First-principles data

According to r²SCAN molecular dynamics, the recoil ejection of HfF from the surface of originally bare monoclinic HfO2(-111) to which HF has been added at 3.1 per nm² (outward-normal kick to HfF (5× Hf-O surface bonds, Hf at −2.23 Å relative to the highest atom), 1.31 nm² cell area, 0 K, one trajectory, 25.49 eV recoil, fragment comprising the kicked atoms and ligands that remained bound to them, less any that dissociated) has a peak retarding force on the leaving fragment of 7.95 eV/Å and a vertical rise of the escaping fragment at the force maximum of 1.99 angstrom.

At the r²SCAN molecular dynamics level, the recoil ejection of MoH from the surface of H-modified Mo(110) (10.7 H nm⁻² added to the bare surface) (outward-normal kick to the whole MoH group incl. shared ligands, 10 Mo-Mo, 2 Mo-H and 2 H-Mo bonds to the surface, Mo 1.06 Å below the highest atom, 0.84 nm² cell, 0 K, single trajectory at 8.915 eV recoil, departing fragment = kicked atoms plus ligands still attached, minus any that broke away) shows a peak retarding force on the leaving fragment of 3.44 eV/Å and a vertical rise of the escaping fragment at the force maximum of 0.48 angstrom.

According to r²SCAN molecular dynamics, the recoil ejection of CuH from the surface of H-modified Cu(111) (13.7 H nm⁻² added to the bare surface) (outward-normal kick to the whole CuH group incl. shared ligands, 9 Cu-Cu, 2 Cu-H and 2 H-Cu bonds to the surface, Cu 0.79 Å below the highest atom, 0.66 nm² cell, 0 K, single trajectory at 5.716 eV recoil, departing fragment = kicked atoms plus ligands still attached, minus any that broke away) has a peak retarding force on the leaving fragment of 2.37 eV/Å and a vertical rise of the escaping fragment at the force maximum of 1.84 angstrom.

According to r²SCAN molecular dynamics, the recoil ejection of WO from the surface of initially bare W(110), then modified (added O: 1.2 per nm²) (kick along the outward normal to the group WO as a whole with ligands that it shared with its neighbours, which has 10 W-W and 2 O-W bonds to the surface and whose W lies 1.16 Å below the highest atom, 0.85 nm² cell at 0 K, one trajectory after a recoil of 11.56 eV, the departing fragment being the kicked atoms with any ligands that hung on them, less any that have broken away) has a peak retarding force on the leaving fragment of 4.88 eV/Å and a vertical rise of the escaping fragment at the force maximum of 1.55 angstrom.

At the r²SCAN molecular dynamics level, the recoil ejection of ZnF from the surface of surface of amorphous InGaZnO4, initially bare, where 3.4 O per nm² are each replaced by 2 F (kick along the outward normal to the group ZnF as a whole with ligands that it shared with its neighbours, which has 2 Zn-O, 2 Zn-F and 1 F-Ga bonds to the surface and whose Zn lies 1.20 Å below the highest atom, 1.16 nm² cell at 0 K, one trajectory after a recoil of 7.585 eV, the departing fragment being the kicked atoms with any ligands that hung on them, less any that have broken away) (remark: may be off, as the trajectory didn't conserve energy well; a learned potential made the glass) shows a peak retarding force on the leaving fragment of 4.03 eV/Å and a vertical rise of the escaping fragment at the force maximum of 0.56 angstrom.